Computed values

The (0001) surface of BaPb3 in R-3m (14.2 Å film) was studied in r2SCAN, where its mean nearest-neighbour (NN) spacing equals 3.373 Å, its distance between the top and bottom atomic planes of the slab equals 11.27 Å and its minimum atomic pair distance r<sub>min</sub> equals 3.176 Å. A neutral vacancy on the La sublattice (site 2 of 2) in La<sub>8</sub>Ge<sub>5</sub>As in I-4, tetragonal (28-atom host supercell, chemical potentials taken from the elemental phases) was studied in PBEsol, where its formation enthalpy equals 2.85 eV. BaCa3Se4 in P4/mmm was studied in PBEsol, where its reciprocal of the direction-averaged inverse hole effective mass equals 0.391 m₀, its Voigt–Reuss–Hill shear modulus equals 29.14 GPa, its VRH Young's modulus equals 72.55 GPa, its second-order elastic constant C<sub>11</sub> equals 83.05 GPa and its second-order elastic constant C<sub>12</sub> equals 41.38 GPa. Ag3AuCd2O8 in P-1 was studied in r2SCAN, where its average electron effective mass equals 2.86 m₀. Neutral Rh on the Al site (next to 8 Rh) in Rh<sub>3</sub>PtAl<sub>4</sub> in P4/mmm, tetragonal (32-atom host supercell, chemical potentials taken from the elemental phases) was studied in r²SCAN+SOC, where its formation enthalpy equals 3.04 eV. Within r2SCAN, the (11-20) face of BaV<sub>2</sub>F<sub>6</sub> in P-31m, trigonal (5.5 Å thick film) (remark: not the ground state) is found to have an EA of 2.21 eV. A neutral vacancy on the Au sublattice (site 3 of 3) in Ba<sub>3</sub>Au<sub>4</sub> in R-3, rhombohedral (Au-rich limit, 28-atom supercell) was studied in HSE06 (remark: doubtful: it includes the strain energy of another functional's geometry), where its formation enthalpy equals 0.96 eV. Neutral Y on the In site in Y<sub>3</sub>Sc<sub>2</sub>InN<sub>6</sub> in P4mm, tetragonal (48-atom host supercell, chemical potentials taken from the elemental phases) was studied in LDA (remark: doubtful: it includes the strain energy of another functional's geometry), where its formation enthalpy equals -4.47 eV. Ba<sub>2</sub>SrO<sub>3</sub> in Immm, orthorhombic was studied in LDA, where its atomic volume equals 18.9 A^3/atom. Within r2SCAN, Ga<sub>3</sub>Al<sub>2</sub>PSb<sub>4</sub> in R3m, rhombohedral is found to have an atomic volume of 27.4 A^3/atom. Within PBEsol, the (1 0 0) face of rubidium silver bismuth chloride in I4/m, tetragonal (14.6 Å thick film) is found to have a valence band maximum below the vacuum level of 5.76 eV. A neutral vacancy on the In sublattice in InGa<sub>3</sub>N<sub>2</sub>As<sub>2</sub> in P3m1, trigonal (calculated in a cell of 32 atoms) was studied in HSE06 (remark: doubtful), where its cell spin magnetic moment equals 0.000 μ_B and its maximum atom-resolved spin moment equals 0.000 μ_B. Rh2ZnB in #63 was studied in HSE06 (remark: doubtful: it includes the strain energy of another functional's geometry), where its heat of formation equals -0.60 eV atom⁻¹. The (11-20) face of BaSrBiAt in R3m, rhombohedral (10.0 Å thick film) was studied in HSE06, where its calculated smallest valence-to-conduction band gap at the same k-point equals 1.175 eV. The (1 1 0) face of Ta<sub>3</sub>V in Fm-3m, cubic (6.8 Å thick film) was studied in PBEsol, where its density of states within about 0.2 eV of the Fermi energy equals 1.408 states/eV per atom. W<sub>3</sub>S<sub>4</sub>TeSe in Imm2, orthorhombic was studied in HSE06+D3(BJ), where its calculated band gap equals 0.62 eV. MnPdAl<sub>2</sub> in P4/mmm, tetragonal was studied in PBEsol, where its magnetization M equals 0.50 Bohr magnetons per atom. The (010) surface of Ti2WMoC4 in C2/m (6.1 Å film) was studied in PBEsol, where its workfunction equals 4.25 eV. Within LDA, Cd<sub>4</sub>AlZn<sub>7</sub>S<sub>12</sub> in P3m1, trigonal (pair in the middle configuration) (remark: doubtful: it includes the strain energy of another functional's geometry) is found to have a pair association energy (negative favors association) of 0.119 eV. Within r2SCAN, a neutral vacancy on the Au sublattice (next to 6 Au, 2 Ga and 6 Mg) in Mg<sub>5</sub>Au<sub>6</sub>Ga in C2/m, monoclinic (calculated in a cell of 24 atoms) is found to have an average outward relaxation of the first-neighbor shell around the defect of -0.040 Å and a max. displacement of host atoms of 0.086 Å. Within PET-OMAD-S (machine-learned potential), K<sub>4</sub>InBr<sub>4</sub>Cl in I4/m, tetragonal is found to have an atomic volume of 34.1 A^3/atom. Within r²SCAN+rVV10, the (0 0 1) face of BaNiGe in Cmce, orthorhombic (15.4 Å thick film) is found to have a workfunction of 3.95 eV. The (1 1 0) face of Nb<sub>2</sub>W<sub>2</sub>Mo in Fmm2, orthorhombic (5.2 Å thick film) was studied in AM05, where its density of states within about 0.2 eV of the Fermi energy equals 1.138 states/eV per atom. Within rVV10, a neutral vacancy on the F sublattice (site 1 of 3) in VB<sub>2</sub>F<sub>8</sub> in C2/m, monoclinic (calculated in a cell of 33 atoms) is found to have a cell spin magnetic moment of 10 μ_B and a maximum atom-resolved spin moment of 2.565 μ_B. Within PBEsol, ruthenium diboride in Pmmn, orthorhombic is found to have a density of states within about 0.4 eV of the Fermi energy of 0.257 states/eV per atom. V substituting for Ta (4-fold site) in Ta10Ge5Si in F222 (1 in 20) was studied in r²SCAN+D3(BJ), where its density of states within about 0.4 eV of the Fermi energy equals 0.371 states/eV per atom. Within r²SCAN+rVV10, Ge<sub>2</sub>Sb<sub>4</sub>Se<sub>3</sub>Te<sub>5</sub> in R3m, rhombohedral is found to have a heat of formation of -0.14 eV atom⁻¹. A 2D form of zirconium tungstate in P-3m1, trigonal (number of layers: 1) was studied in mBEEF, where its valence band maximum below the vacuum level equals 9.51 eV. Within PBEsol, Au<sub>2</sub>SnBi<sub>2</sub> in P2<sub>1</sub>/m, monoclinic is found to have a lowest optical-branch frequency at the BZ center (negative for an imaginary mode) of 18.58 cm^-1. A neutral F vacancy (site 2 of 8) in CaZn3F8 in Cm (36-atom cell) was studied in r2SCAN, where its max. displacement of host atoms equals 0.370 Å. Within SevenNet-l3i5 (machine-learned potential), Li replacing Co in TiCoSi in P-62m, hexagonal (1-in-9 replacement) is found to have a substitution energy E<sub>sub</sub> of 0.97 eV. Within PET-OMAD-S (machine-learned potential), Au<sub>5</sub>Cu<sub>6</sub>Zn in Immm, orthorhombic is found to have a bulk elastic modulus of 149 GPa.